Computed values

With PBE, we obtain for β1-Cu3Al [Fm-3m] a mean density of states in a window of roughly ±0.4 eV centred on E_F of 0.280 states/eV per atom. Calculations on W2CTa [R-3m] with BLYP yield a mean density of states in a window of roughly ±0.4 eV centred on E_F of 0.600 states/eV per atom. With rVV10, we obtain for TaMoS2Se2 [P3m1] a mean density of states in a window of roughly ±0.4 eV centred on E_F of 0.365 states/eV per atom. With PBE+rVV10L, we obtain for P substituting for C in V2AlC MAX phase [P63/mmc] (1 in 8) a mean density of states in a window of roughly ±0.4 eV centred on E_F of 0.612 states/eV per atom. Calculations on Pt (platinum) [Fm-3m] with AM05 yield a mean density of states in a window of roughly ±0.4 eV centred on E_F of 1.504 states/eV per atom. Calculations on a Cl substitutional on B (Cl_B) (site 1 of 2) in TaNbB2 [Amm2] (7.14% Cl substitution) with PBEsol yield a mean density of states in a window of roughly ±0.4 eV centred on E_F of 0.337 states/eV per atom. Calculations on Cd substituting for Fe in Sr3Fe2O5Br2 [I4/mmm] (1 in 4) with r2SCAN+rVV10 (remark: not the ground state; doubtful) yield a mean density of states in a window of roughly ±0.4 eV centred on E_F of 0.064 states/eV per atom and a spin polarization near the Fermi level of 18.07 %. With PBEsol, we obtain for In3SbBi2 [P3m1] a mean density of states in a window of roughly ±0.4 eV centred on E_F of 0.101 states/eV per atom. Calculations on a neutral S vacancy (V_S) (next to 2 Hf and 1 Zr) in HfZrS2Te2 [Pm] (24 atoms per supercell) with LDA yield a mean density of states in a window of roughly ±0.4 eV centred on E_F of 0.425 states/eV per atom. Calculations on fluorite-type LuH2 [Fm-3m] with PBEsol yield a mean density of states in a window of roughly ±0.4 eV centred on E_F of 0.193 states/eV per atom. With PBEsol, we obtain for a Bi substitutional on W (Bi_W) (next to 2 Ta and 6 W) in Ta2W3Mo [Cmm2] (8.33% Bi substitution) a mean density of states in a window of roughly ±0.4 eV centred on E_F of 0.624 states/eV per atom. Calculations on a La substitutional on Th (La_Th) in ThPt2 [Fd-3m] (substituted fraction x = 1/8) with r2SCAN+SOC yield a mean density of states in a window of roughly ±0.4 eV centred on E_F of 0.657 states/eV per atom. Calculations on Ti2NbCN2 [Amm2] with PBEsol (remark: doubtful: it relaxed to a cell whose proportions differ from the given one's by over 8%) yield a mean density of states in a window of roughly ±0.4 eV centred on E_F of 0.370 states/eV per atom. With PBE, we obtain for Fe2CoPt2MnNi2 [C2/m] a mean density of states in a window of roughly ±0.4 eV centred on E_F of 0.853 states/eV per atom, a spin polarization near the Fermi level of -35.99 %, a largest local spin magnetic moment μ_spin of 3.168 Bohr magnetons and an energy of mixing ΔE_mix (reference states: Fe2CoPt2Ni3 and Fe2CoPt2Mn3, both in space group C2/m) of -54.66 meV/atom. Calculations on neutral Hf on the Si site (Hf_Si) (site 2 of 3) in HfWSn2Si4O16 [P-4m2] (24 atoms per supercell) with rev-vdW-DF2 yield a mean density of states in a window of roughly ±0.4 eV centred on E_F of 0.187 states/eV per atom. Calculations on MgSnSb2 [R3m] with PBE yield a mean density of states in a window of roughly ±0.4 eV centred on E_F of 0.210 states/eV per atom. With PBEsol, we obtain for a neutral Nb vacancy in Nb2CN [P-3m1] (36-atom cell) a mean density of states in a window of roughly ±0.4 eV centred on E_F of 0.368 states/eV per atom. With LDA, we obtain for Fe2Ni3Zn [P4/mmm] a mean density of states in a window of roughly ±0.4 eV centred on E_F of 0.814 states/eV per atom, a spin polarization near the Fermi level of -19.44 % and a largest local spin magnetic moment μ_spin of 2.477 Bohr magnetons. With WC, we obtain for Hf4ZrTiN6 [C2/m] a mean density of states in a window of roughly ±0.4 eV centred on E_F of 0.334 states/eV per atom and an energy of mixing ΔE_mix (reference states: Hf2ZrN3 and Hf2TiN3, both in space group Immm) of 3.958 meV/atom. Calculations on Pd8PI [P-4] with PBE yield a mean density of states in a window of roughly ±0.4 eV centred on E_F of 0.535 states/eV per atom. With r²SCAN, we obtain for Nb2Ru3Co3 [P-4m2] a mean density of states in a window of roughly ±0.4 eV centred on E_F of 1.006 states/eV per atom. With AM05, we obtain for Te substituting for As in Nb4AsP3 [Pmm2] (1 in 4) a mean density of states in a window of roughly ±0.4 eV centred on E_F of 0.288 states/eV per atom. With PBE, we obtain for N substituting for O (site 1 of 3) in BaSrTa2O6 [P4/mmm] (16.7% N) (remark: doubtful) a mean density of states in a window of roughly ±0.4 eV centred on E_F of 0.193 states/eV per atom. Calculations on a Sb substitutional on Si (Sb_Si) in orthorhombic palladium monosilicide (substituted fraction x = 1/16) with r²SCAN yield a mean density of states in a window of roughly ±0.4 eV centred on E_F of 0.285 states/eV per atom.